LiLuNiSn (space group #216), +1% biaxial strain in the (001) plane | HSE | calculated smallest direct gap: 1.038 eV | energy relative to the unstrained cell: 1.808 meV/atom | mean in-plane stress, positive in tension: 1.711 GPa